Computed values

Task: estimate the ωB97X-D3(BJ) result for gaseous Te(SiH3)Cl (name: chloro(silyl)tellurium).
Answer: internuclear separation R(Te–Si) 2.471 angstrom, internuclear separation R(Te–Cl) 2.337 angstrom and Cl–Te–Si valence angle 92 degrees